Simulation summary

When ZrV6MnFe (space group Cm) is calculated with MS-B86bl (remark: doubtful: it includes the strain energy of another functional's geometry), the enthalpy of mixing ΔH_mix from the C2/m end members ZrV₆Mn₂ and ZrV₆Fe₂ is -1.001 meV/atom.